DFT results

We ran r2SCAN on HfTi2InN (space group P4/mmm, no. 123) and found that its states at the Fermi level is 0.49 per eV per atom.